sandwich of non-crystalline Al$_2$O$_3$ between molybdenum (110) slabs enriched in oxygen by 6.2 atoms per nm², La on Al's site (2.4 Å into the amorphous Al2O3 from the electrode's outer plane; nearest its centre are La at 0.0 Å, O at 2.2 Å and O at 2.3 Å) in a stack; PBEsol on r²SCAN geometries (remark: atoms' shifts narrowly missed their lab check; one small model of the interface; the stack has a lower, rebuilt form); change in initial-state O 1s binding energy caused by the defect at one atom 3.5 Å from its centre: -0.43 eV
SiO2 on Si(110), Si dangling bond (backed by two O and one Si) with added OH (charge 0; 1.6 Å into the amorphous SiO2 from the interface; nearest its centre are O at 0.5 Å, H at 1.0 Å and Si at 1.3 Å) in a stack; PBEsol on HSE06 geometries (remark: atoms' shifts narrowly missed their lab check; one small model of the interface); change in initial-state O 1s binding energy caused by the defect at one atom 3.2 Å from its centre: -0.09 eV; change in initial-state Si 2p binding energy caused by the defect at one atom 3.3 Å from its centre: 0.07 eV; change in initial-state Si 2p binding energy caused by the defect at one atom 3.4 Å from its centre: 0.01 eV; change in initial-state O 1s binding energy caused by the defect at one atom 3.4 Å from its centre: 0.01 eV; change in initial-state O 1s binding energy caused by the defect at one atom 3.6 Å from its centre: -0.09 eV; change in initial-state Si 2p binding energy caused by the defect at one atom 3.6 Å from its centre: 0.01 eV
SiO$_2$/4H-SiC(11$\bar{2}$0), C vacancy (charge +2; 2.2 Å into the 4H-SiC from the interface; nearest its centre are O at 0.3 Å, Si at 1.9 Å and Si at 1.9 Å) in a stack; PBEsol on HSE06 geometries (remark: atoms' shifts narrowly missed their lab check; one small model of the interface; atoms move off their sites); change in initial-state O 1s binding energy caused by the defect at one atom 0.3 Å from its centre: 3.09 eV; defect-induced Si 2p XPS binding energy shift in the initial-state approximation, averaged over 2 atoms located 1.9 Å from the center of the defect: 1.61 eV; change in initial-state Si 2p binding energy caused by the defect at one atom 2.0 Å from its centre: 1.56 eV; change in initial-state Si 2p binding energy caused by the defect at one atom 2.4 Å from its centre: 1.60 eV; defect-induced initial-state C 1s core-level shift averaged over 3 atoms at 3.0 Å from the defect centre, 3rd highest of the 3 groups at that distance: 0.94 eV; ground-state (initial-state) C 1s binding-energy shift due to the defect, averaged over 2 atoms 3.0 Å from the defect's centre, 2nd highest in value of the 3 sorts at that distance: 1.03 eV
HfO$_2$/SiO$_2$ on strained Si$_{0.75}$Ge$_{0.25}$(001) lattice-matched in plane to Si, Si dangling bond (backed by two Ge and one Si) with Sb in place of the Si (charge 0; 0.2 Å into the Si0.75Ge0.25 from the Si0.75Ge0.25/SiO2 interface at the channel's lower face; nearest its centre are Sb at 0.0 Å, Ge at 2.6 Å and Ge at 2.6 Å) in a stack; PBEsol on HSE06 geometries (remark: atoms' shifts narrowly missed their lab check; one small model of the interface; the alloy is an ordered stand-in); change in initial-state O 1s binding energy caused by the defect at one atom 3.8 Å from its centre: 0.03 eV; defect-induced Si 2p XPS binding energy shift in the initial-state approximation, averaged over 2 atoms located 3.8 Å from the center of the defect: -0.01 eV; defect-induced Si 2p XPS binding energy shift in the initial-state approximation, averaged over 3 atoms located 3.9 Å from the center of the defect: 0.00 eV; change in initial-state Si 2p binding energy caused by the defect at one atom 4.0 Å from its centre: 0.01 eV
non-crystalline Al$_2$O$_3$ on top of a single WSe$_2$ monolayer, O dangling bond (backed by two Al) (charge -1; 1.3 Å into the amorphous Al2O3 from the interface; nearest its centre are O at 0.0 Å, Al at 1.7 Å and Al at 1.7 Å) in a stack; PBEsol on HSE06+D3(BJ) geometries (remark: atoms' shifts narrowly missed their lab check; one small model of the interface); defect-induced O 1s XPS binding energy shift in the initial-state approximation, averaged over 2 atoms located 3.7 Å from the center of the defect: -0.60 eV; change in initial-state Se 3d binding energy caused by the defect at one atom 3.7 Å from its centre: -0.17 eV; defect-induced Al 2p core-level binding energy shift (initial-state approximation, single atom at 3.8 Å from the defect centre, lower-valued of 2 groups there): -0.41 eV; defect-induced initial-state Al 2p binding-energy shift for one atom 3.8 Å from the defect center (higher-valued of 2 site types at that distance): -0.21 eV
amorphous SiO$_2$/amorphous InGaZnO$_4$ heterostructure, interstitial O (charge +2; 6.2 Å into the amorphous InGaZnO4 from the interface; nearest its centre are O at 0.0 Å, O at 1.4 Å and Zn at 2.0 Å) in a stack; PBEsol on HSE06 geometries (remark: atoms' shifts narrowly missed their lab check; one small model of the interface; includes a wider rearrangement of the stack; an unsure alignment; atoms move off their sites); initial-state ΔBE(O 1s) due to the defect (single atom, 3rd highest ΔBE of 3 site types 3.0 Å from defect center): 0.06 eV; defect-induced initial-state O 1s binding-energy shift for one atom 3.0 Å from the defect center (2nd highest value among 3 site types at that distance): 0.17 eV; defect-induced O 1s XPS binding energy shift in the initial-state approximation for the one atom of the highest-valued of 3 types located 3.0 Å from the center of the defect: 0.31 eV; change in initial-state O 1s binding energy caused by the defect at one atom 3.1 Å from its centre: 0.16 eV; initial-state ΔBE(O 1s) due to the defect (single atom, 3rd highest ΔBE of 3 site types 3.2 Å from defect center): -0.15 eV; defect-induced initial-state O 1s binding-energy shift for one atom 3.2 Å from the defect center (2nd highest value among 3 site types at that distance): 0.33 eV
HfO2 on Si(001), O vacancy with added H (charge +1; 1.7 Å into the amorphous HfO2 from the interface; nearest its centre are H at 0.0 Å, O at 1.0 Å and O at 2.2 Å) in a stack; PBEsol on HSE06 geometries (remark: atoms' shifts narrowly missed their lab check; one small model of the interface; atoms move off their sites; the passivant doesn't stay bonded at the defect); change in initial-state O 1s binding energy caused by the defect at one atom 3.5 Å from its centre: 0.29 eV; change in initial-state Si 2p binding energy caused by the defect at one atom 3.5 Å from its centre: 0.24 eV; change in initial-state Si 2p binding energy caused by the defect at one atom 3.7 Å from its centre: 0.11 eV
amorphous HfO$_2$/amorphous SiO$_2$ heterostructure, interstitial O (charge -2; 2.8 Å into the amorphous HfO2 from the interface; nearest its centre are O at 0.0 Å, Hf at 2.0 Å and Hf at 2.3 Å) in a stack; PBEsol on HSE06 geometries (remark: atoms' shifts narrowly missed their lab check; one small model of the interface; includes a wider rearrangement of the stack; atoms move off their sites); defect-induced initial-state O 1s binding-energy shift for one atom 3.3 Å from the defect center (2nd highest value among 3 site types at that distance): -0.58 eV; defect-induced O 1s XPS binding energy shift in the initial-state approximation for the one atom of the highest-valued of 3 types located 3.3 Å from the center of the defect: -0.34 eV; change in initial-state O 1s binding energy caused by the defect at one atom 3.6 Å from its centre: -0.54 eV
amorphous ZrO2 on amorphous Al2O3, O vacancy (charge -1; spin moment 1 μB; 0.1 Å into the amorphous Al2O3 from the interface; nearest its centre are Al at 1.7 Å, Zr at 2.0 Å and Zr at 2.2 Å) in a stack; PBEsol on HSE06 geometries (remark: atoms' shifts narrowly missed their lab check; one small model of the interface); defect-induced initial-state O 1s binding-energy shift for one atom 3.4 Å from the defect center (higher-valued of 2 site types at that distance): -0.13 eV; change in initial-state Al 2p binding energy caused by the defect at one atom 3.4 Å from its centre: -0.17 eV; change in initial-state O 1s binding energy caused by the defect at one atom 3.5 Å from its centre: -0.13 eV; change in initial-state Zr 3d binding energy caused by the defect at one atom 3.5 Å from its centre: -0.48 eV